Computed values

At the mBJ level, double perovskite Sr2AlTaO6 [Fm-3m] (+1.5% biaxial strain in the (110) plane) shows an orientationally averaged effective hole mass (harmonic average) of 1.380 m_0 and a median of the optical transition energies of 10.50 eV.
At the PBEsol level, potassium tellurate (K<sub>2</sub>TeO<sub>4</sub>) [#139] shows an orientationally averaged effective hole mass (harmonic average) of 2.101 m_0, a G<sub>Hill</sub> of 41.67 GPa, a VRH-averaged elastic modulus E of 104.7 GPa, a single-crystal elastic constant C11 of 210.5 GPa and a single-crystal elastic constant C12 of 22.12 GPa.